First-principles data

## hexagonal Pd₂Ge in P6̄2m
DFT (r2SCAN) results
solar absorptivity of a planar surface: 43 %
plasmonic FOM (−Re ε/Im ε) at 633 nm: 0.00
power reflection coefficient at 633 nm: 54 %
daylight transmittance at a film thickness of 10 nm: 18 %
reflectance contrast between polarisations at 633 nm: 1 points
intermediate-to-maximum principal plasma frequency ratio: 0.83

## MgNiSi in Pnma
DFT (r2SCAN) results
solar absorptivity of a planar surface: 39 %
plasmonic FOM (−Re ε/Im ε) at 633 nm: 0.44
power reflection coefficient at 633 nm: 59 %
daylight transmittance at a film thickness of 10 nm: 35 %
reflectance contrast between polarisations at 633 nm: 8 points
CIELAB a* − b*: -8